Calculated properties

ordered Ta0.5Nb0.5W3 [P4/mmm], neutral V_Ta, 32-atom cell, chemical potentials of the pure elements
functional: HSE06
remark: doubtful: it includes the strain energy of another functional's geometry
defect formation energy: 5.1 eV

MoV [P4/nmm], (110) face, film 10.8 angstroms in thickness
functional: HSE06
remark: doubtful: it includes the strain energy of another functional's geometry
specific surface energy: 3.0 J/m²

Ni2La2GeSi [P-6m2], (11-20) face, film 4.1 angstroms in thickness
functional: MACE-MPA-0 (machine-learned potential)
specific surface energy: 1.1 J/m²

ordered Sn0.3Ge0.6Si0.1 [Cm], Al_Sn (site 1 of 3), 1-in-9 replacement
functional: PBEsol
ΔE_sub: 0.2 eV

Zn3NbZr4 [P4/mmm], Na_Zr (next to 4 Nb, 4 Zn and 6 Zr), 12.5% Na-doped
functional: PBEsol
density of states within about 0.4 eV of the Fermi energy: 0.870 states/eV per atom

La3B2N4 [Immm], (100) face, film 7.2 angstroms in thickness
functional: SevenNet-0 (machine-learned potential)
specific surface energy: 0.7 J/m²

Cu2O3 [Fdd2]
functional: HISS
theoretical smallest valence-to-conduction band gap at the same k-point: 2.337 eV

TiHfSb [P4/nmm], In_Sb, 1-in-8 replacement
functional: TM
remark: doubtful: it includes the strain energy of another functional's geometry
ΔE_sub: 1.4 eV

Cd4Se3Te [R3m], (11-20) surface, 10.9 Å film
functional: r2SCAN
E_vac − E_VBM: 5.8 eV

SrAg2GaSi [I4mm], (100) surface, 8.9 Å film
functional: HISS
theoretical band-gap energy: 0.0 eV

Sn2Pd4MgSr [R-3m]
functional: MACE-MPA-0 (machine-learned potential)
volume per atom: 21 Å³/atom

PbCdBr2I2 [C2/m], sheet, 4 layers
functional: LDA
E_vac − E_VBM: 6.6 eV

Cs2BrClF12 [R-3]
functional: r2SCAN
remark: doubtful
effective mass of electrons: 7.22 mₑ

AlB2-type NbB2 [P6/mmm], N_B, 1-in-16 replacement
functional: r2SCAN
unit-cell edge length a: 3.084 Å
c: 3.380 Å
average nearest-neighbor distance at the 3-coordinate dopant site: 1.736 Å
ΔV/V (per-atom volumes): 0.534 %

Ag3Sr5 [Fmmm]
functional: r²SCAN-L
density of states within about 0.4 eV of the Fermi energy: 0.716 states/eV per atom

Al5CoCr [P4/mmm]
functional: r²SCAN-L
density of states within about 0.4 eV of the Fermi energy: 0.426 states/eV per atom
spin polarization around the Fermi energy: 10.69 %
highest spin magnetic moment among all atomic sites: 2.835 μ_B

V3B2 [P4/mbm], La_V (12-fold site), 1-in-18 replacement
functional: MACE-MPA-0 (machine-learned potential)
ΔE_sub: 5.0 eV

WHfMn2O8 [Cmmm]
functional: r2SCAN
remark: not the ground state
net magnetic moment μ: 0.7 μ_B/atom

PtCa3Sr [Pm-3m]
functional: r2SCAN
density of states within about 0.4 eV of the Fermi energy: 0.652 states/eV per atom

GaIn2As3 [C2221], (110) face, film 5.7 angstroms in thickness
functional: PBEsol
average nearest-neighbor distance: 2.572 Å
height difference between the highest and lowest nuclei in the film: 4.593 Å
shortest nearest-neighbor distance: 2.457 Å

Pd7ScSr2P3 [I-4m2], neutral V_P (4-fold site), 26-atom simulation cell
functional: PBEsol
density of states within about 0.4 eV of the Fermi energy: 0.430 states/eV per atom

WMo, (111) film, about 7 Å thick, with Ru for the outermost W
functional: r2SCAN
theoretical band-gap energy: 0.0 eV

β-WSi2, vanadium substitutional on silicon, 1-in-18 replacement
functional: r²SCAN+D3(BJ)
ΔE_sub: 0.9 eV

2H-VS2 [P63/mmc], 2D form, 4 layers thick
functional: rev-vdW-DF2
density of states within about 0.2 eV of the Fermi energy: 0.515 states/eV per atom
spin polarization around the Fermi energy: -31.30 %
highest spin magnetic moment among all atomic sites: 0.754 μ_B